At the HSE06 level, GeCu2O4 [C2/c, no. 15] (+2.4% [100] uniaxial strain) shows a lowest zone-center optical phonon frequency (negative if imaginary) of 116.8 cm^-1.
At the PBEsol level, MoVGe4 [C2/m, no. 12] shows a lowest zone-center optical phonon frequency (negative if imaginary) of 139.2 cm^-1, a λ of 0.197 and an electron mean free path λ (300 K) of 9.160 nm.
At the HSE06 level, CoYSi [P4/nmm, no. 129] (remark: doubtful: it relaxed to a cell whose proportions differ from the given one's by over 8%) shows a lowest zone-center optical phonon frequency (negative if imaginary) of 137.7 cm^-1.
At the PBEsol level, chalcopyrite silver indium selenide [I-42d, no. 122] (+1.5% equibiaxial strain in (110)) shows a lowest zone-center optical phonon frequency (negative if imaginary) of 28.83 cm^-1.
At the r2SCAN level, Rh2TaB4 [Immm, no. 71] (-1.5% [001] uniaxial strain) shows a lowest zone-center optical phonon frequency (negative if imaginary) of 107.7 cm^-1.
At the vdW-DF2 level, Sn2CaN2 [R-3m, no. 166] shows a lowest zone-center optical phonon frequency (negative if imaginary) of 55.05 cm^-1.
According to r2SCAN, PtPd2TcO6 [Cmmm, no. 65] has a lowest zone-center optical phonon frequency (negative if imaginary) of 106.9 cm^-1.
At the PET-MAD-S 1.6 (machine-learned potential) level, Sn2PdLaSi [I4mm, no. 107] shows a lowest zone-center optical phonon frequency (negative if imaginary) of 68.58 cm^-1.
At the PBEsol level, Mg2CdZnO4 [I-42m] (+2.4% biaxial strain in the (001) plane) shows a lowest zone-center optical phonon frequency (negative if imaginary) of 120.8 cm^-1, an orientationally averaged electronic relative permittivity εr,∞ of 4.238 and a n∞ (orientational average) of 2.059.
At the HSE06 level, Si3Ge3N8 [R-3m, no. 166] (in the Zr3Si3N8 lattice) shows a lowest zone-center optical phonon frequency (negative if imaginary) of 168.2 cm^-1.
At the r2SCAN level, Ga3CuP2Te2 [P-4m2, no. 115] (in the CuIn3P2Te2 lattice) shows a lowest zone-center optical phonon frequency (negative if imaginary) of 55.16 cm^-1.
According to PBEsol, InAl4Sb5 [Cm] (on the lattice of GaAl4Sb5) has a lowest zone-center optical phonon frequency (negative if imaginary) of 38.18 cm^-1.
According to PET-MAD-S 1.6 (machine-learned potential), HgCd4SSe4 [R3m, no. 160] (+0.8% equibiaxial strain in (0001)) has a lowest zone-center optical phonon frequency (negative if imaginary) of 20.22 cm^-1.
According to PBEsol, RbNaNb2O6 [Pm] (remark: doubtful: it relaxed to a cell whose proportions differ from the given one's by over 8%) has a lowest zone-center optical phonon frequency (negative if imaginary) of -79.64 cm^-1, an orientationally averaged electronic relative permittivity εr,∞ of 5.553 and a n∞ (orientational average) of 2.357.
According to optB88-vdW, HfTiSe2Te2 [P2/m] has a lowest zone-center optical phonon frequency (negative if imaginary) of -109.9 cm^-1.
According to MACE-MPA-0 (machine-learned potential), FeLaCa2O6 [Fm-3m, no. 225] (remark: not the ground state) has a lowest zone-center optical phonon frequency (negative if imaginary) of -220.7 cm^-1.